Within r²SCAN+rVV10, (0001)-oriented wurtzite Al₀.₆₇Sc₀.₃₃N between short-circuited aluminum-terminated CoAl(001) electrodes (8 cation planes thick, ordered alloy with zigzag chains of the rarer cation, CsCl-type CoAl strained to fit the film, abrupt single-domain model, at the interface that the polarization points away from) (remark: not checked against measurements) is found to have a N_contacts/A for N(film)–Al(electrode) of 10.9 per nm², a minimum distance between N in the film and Al in the electrode of 1.89 Å, a ⟨d⟩ of N(film)–Al(electrode) contacts of 1.97 Å, an areal density of Al(film)–Al(electrode) contacts of 4.8 per nm², a shortest contact length between film Al and electrode Al atoms of 2.83 Å and an average Al(film)–Al(electrode) contact distance of 2.85 Å.